First-principles data

Mg4GeSiO8 [P3m1, no. 156]; rigid-ion Morse (force field); lowest optical-branch frequency at the BZ center (negative for an imaginary mode): 86.52 cm⁻¹
orthorhombic germanium(II) selenide, (100) in-plane biaxial strain of -2%; rVV10; lowest optical-branch frequency at the BZ center (negative for an imaginary mode): 22.18 cm⁻¹
Os3NiSb3As5 [Pm, no. 6]; PET-OMat-S (machine-learned potential); lowest optical-branch frequency at the BZ center (negative for an imaginary mode): 54.42 cm⁻¹
FeCo3 [Pm-3m, no. 221]; r²SCAN; lowest optical-branch frequency at the BZ center (negative for an imaginary mode): 201.0 cm⁻¹
InBSH4 [F-43m, no. 216]; PET-MAD-S 1.6 (machine-learned potential); lowest optical-branch frequency at the BZ center (negative for an imaginary mode): 129.8 cm⁻¹
CoRuAl2 [P4/mmm, no. 123], ε_[001] = +1.5%, uniaxial; PBEsol; lowest optical-branch frequency at the BZ center (negative for an imaginary mode): 180.7 cm⁻¹
InGaSe2 [R3m, no. 160], ε_[1-100] = +3%, uniaxial; PET-OMAD-S+D3(BJ) (machine-learned potential); lowest optical-branch frequency at the BZ center (negative for an imaginary mode): 42.59 cm⁻¹
HfN [P63/mmc]; PBEsol; lowest optical-branch frequency at the BZ center (negative for an imaginary mode): 131.2 cm⁻¹
HfSi5C5Sn [P3m1, no. 156]; SevenNet-l3i5 (machine-learned potential); lowest optical-branch frequency at the BZ center (negative for an imaginary mode): 16.93 cm⁻¹
cubic CsO4Cl [F-43m], +3.6% biaxial strain in the (111) plane; PBE; lowest optical-branch frequency at the BZ center (negative for an imaginary mode): -30.29 cm⁻¹
Si3Ge2Sn [Imm2]; PBEsol; lowest optical-branch frequency at the BZ center (negative for an imaginary mode): 65.26 cm⁻¹
PdAl4 [Ccce]; PBEsol; lowest optical-branch frequency at the BZ center (negative for an imaginary mode): -82.55 cm⁻¹
IrCuAl4 [P4/mmm, no. 123]; MACE-MPA-0 (machine-learned potential); lowest optical-branch frequency at the BZ center (negative for an imaginary mode): 92.62 cm⁻¹
Li2ScTaRh4 [R-3m, no. 166]; PET-OMat-S (machine-learned potential); lowest optical-branch frequency at the BZ center (negative for an imaginary mode): 84.18 cm⁻¹
AlGaP2 [P-4m2, no. 115], ε_[110] = -0.75%, uniaxial; GFN1-xTB (tight binding); lowest optical-branch frequency at the BZ center (negative for an imaginary mode): 105.5 cm⁻¹
Mg4HfSiO8 [F-43m, no. 216]; LDA; lowest optical-branch frequency at the BZ center (negative for an imaginary mode): 153.3 cm⁻¹
MgZnSe2 [R3m, no. 160]; PET-OMAD-S+D3(BJ) (machine-learned potential); lowest optical-branch frequency at the BZ center (negative for an imaginary mode): 45.68 cm⁻¹
carbon, isolated sheet, +1.2% in-plane biaxial strain; PBEsol; lowest optical-branch frequency at the BZ center (negative for an imaginary mode): 876.0 cm⁻¹
GaBN2 [P3m1, no. 156]; AM05; lowest optical-branch frequency at the BZ center (negative for an imaginary mode): 259.3 cm⁻¹
LiMo3Se6 [P-3m1, no. 164]; GFN1-xTB (tight binding) (remark: doubtful: it relaxed to a cell whose proportions differ from the given one's by over 8%); lowest optical-branch frequency at the BZ center (negative for an imaginary mode): 21.20 cm⁻¹
Sn2GeSeTe2 [P-3m1, no. 164]; LDA; lowest optical-branch frequency at the BZ center (negative for an imaginary mode): -47.48 cm⁻¹
Ga2Ir [P4/mmm, no. 123]; SevenNet-l3i5 (machine-learned potential); lowest optical-branch frequency at the BZ center (negative for an imaginary mode): 48.14 cm⁻¹
Ca2AgIn [Amm2]; PBE; lowest optical-branch frequency at the BZ center (negative for an imaginary mode): 74.03 cm⁻¹
Ge7Si3 [R3m]; GFN1-xTB (tight binding); lowest optical-branch frequency at the BZ center (negative for an imaginary mode): 42.90 cm⁻¹
CdI2-type magnesium diiodide [P-3m1, no. 164], (0001) in-plane biaxial strain of +0.8%; rVV10; lowest optical-branch frequency at the BZ center (negative for an imaginary mode): 62.55 cm⁻¹
Ru2SnSi [P21, no. 4]; MACE-MPA-0 (machine-learned potential); lowest optical-branch frequency at the BZ center (negative for an imaginary mode): 106.2 cm⁻¹
AgCoO2 [R-3m]; MACE-MPA-0+D3(BJ) (machine-learned potential); lowest optical-branch frequency at the BZ center (negative for an imaginary mode): -48.56 cm⁻¹
CdGePSb [R3m, no. 160]; PET-OMAD-S (machine-learned potential); lowest optical-branch frequency at the BZ center (negative for an imaginary mode): 46.65 cm⁻¹
Co2RuPd2Si5 [P4mm, no. 99]; PET-OMat-S (machine-learned potential); lowest optical-branch frequency at the BZ center (negative for an imaginary mode): 15.36 cm⁻¹
cubic perovskite barium metatitanate; PET-MAD-S 1.6 (machine-learned potential); lowest optical-branch frequency at the BZ center (negative for an imaginary mode): -211.7 cm⁻¹
gallium monoselenide, isolated sheet, +1% uniaxial strain along the shortest lattice vector; r²SCAN; lowest optical-branch frequency at the BZ center (negative for an imaginary mode): 56.61 cm⁻¹
BaFe2ZrO6 [P4/mmm, no. 123]; PET-OMat-S (machine-learned potential); lowest optical-branch frequency at the BZ center (negative for an imaginary mode): -271.3 cm⁻¹